r2SCAN gives a hydrogen interstitial defect (H_i) in YbCu4Ag (space group F-43m) a H binding energy (one added atom) of -0.12 eV, a partial atomic volume of a single added H atom of 3.5 Å3 and a H-induced change in net cell magnetic moment (one atom added) of 0.00 Bohr magnetons.
r2SCAN gives Ca4LaO5 (space group I4/mmm) a calculated density of 4.30 g cm⁻³, an E_coh of 5.77 eV/atom and a density of states at the Fermi level of 0.126 per eV per atom.
r2SCAN+rVV10 predicts that Tm2TeS2 (space group Immm) has an enthalpy of formation of -2.1 eV/atom.
PBE predicts that LiPt2Al (space group Fm-3m) has a calculated density of 12.94 g cm⁻³, an energy above the convex hull of competing phases of -111 meV per atom, an E_coh of 4.97 eV/atom and a density of states at the Fermi level of 0.52 per eV per atom.
r2SCAN predicts that the (11-20) surface of BaAg2 (space group P6/mmm) has a surface energy σ of 0.7 J/m².
r2SCAN predicts that the (100) surface of CaAuPb (space group Pnma) has a WF of 2.8 eV.
PBE gives CsRh2BiSb (space group I4mm) a calculated density of 7.56 g cm⁻³, an energy above the convex hull of competing phases of -4 meV per atom, an E_coh of 3.84 eV/atom and a density of states at the Fermi level of 0.36 per eV per atom.
VASP (r2SCAN) gives InP:Zn (N_Zn = 1.1×10¹⁵ cm⁻³, ε = +0.6%) (remark: the next with an even envelope) an energy separation to the next level of 27.8 meV.